Simulation summary

With r2SCAN meta-GGA, we obtain for a Ge$_{\mathrm{Nb}}$ center (6-fold site) in Nb$_3$B$_2$ (No. 127) (1 in 18) a substitution energy of 3.76 eV.